triclinic Pt2Se (P-1, no. 2), no spin by r²SCAN+rVV10 -> volume 17.7 Å³ per atom
rhombohedral Cu6Sn (R-3m, no. 166) by r2SCAN -> volume 13.3 Å³ per atom